Calculated properties

[revPBE] SrMg3SiN4 [No. 88]: calculated band gap = 2.35 eV [experimental value: optical gap = 3.9 eV (tetragonal, UCr4C4-type)]
[DFT-r2SCAN] Bi2I4O13 [No. 19]: formation energy = -0.64 eV/atom
[r2SCAN+rVV10] chalcopyrite copper aluminum selenide: lattice constant a = 5.571 Å, lattice constant c = 11.011 Å [experimental value: a = 5.617, c = 10.92 Å (chalcopyrite, 298 K)]
[r2SCAN+D4] rhombohedral Sb2Te3 [R-3m]: elastic constant C33 = 29.3 GPa, elastic constant C44 = 17.6 GPa, elastic constant C66 = 28.1 GPa
[PBE0] cubic perovskite strontium metagermanate: elastic constant C33 = 335 GPa, elastic constant C44 = 162 GPa, elastic constant C66 = 162 GPa
[r2SCAN+rVV10] gray elemental selenium: static dielectric constant = 11.9 [experimental value: static permittivity = 8.5 (hexagonal, 300 K)]
[CAM-B3LYP] monoclinic tungstia [No. 14], geometry optimized with r2SCAN: calculated band gap = 5.93 eV [experimental value: band gap = 2.8 eV (n-type)]
[vdW-DF-cx] wurtzite cadmium monosulfide [No. 186]: lattice constant a = 4.137 Å, lattice constant c = 6.733 Å [experimental value: a = 4.135, c = 6.749 Å (wurtzite, from (10-10) surface unit mesh, LEED intensity analysis)]